Computed values

PBEsol (partly with r²SCAN force constants) + T-matrix and Boltzmann transport gives W replacing Al (WAl) in zinc-blende AlAs [F4̄3m] (q = +1, S = 2/2, without phonon–carrier scattering, n_def = 1×10²⁰ cm⁻³) (remark: the same calculation in r2SCAN missed its lab check on dopants that give free carriers; leaves out scattering by the defect's spin or reorientation) an average inverse relaxation time for phonon-defect scattering at 0.5 THz (mass term only) of 0.098 ns⁻¹, an average inverse relaxation time for phonon-defect scattering at 1 THz (mass term only) of 2.8 ns⁻¹, an average inverse relaxation time for phonon-defect scattering at 1.5 THz (mass term only) of 66 ns⁻¹, an average inverse relaxation time for phonon-defect scattering at 2 THz (mass term only) of 110 ns⁻¹, an average inverse relaxation time for phonon-defect scattering at 3 THz (mass term only) of 34 ns⁻¹ and an average inverse relaxation time for phonon-defect scattering at 4 THz (mass term only) of 32 ns⁻¹.